Simulation summary

rutile VO2 (P42/mnm), +1% uniaxial strain along [110]
functional: PET-OMat-S (machine-learned potential)
remark: without LO-TO splitting
top zone-centre optical mode: 761 cm⁻¹
measured: unstrained VO2 (low-temperature phase, P21/c): highest zone-centre phonon 710 cm⁻¹ (infrared-active, E perpendicular to a_m, infrared spectroscopy)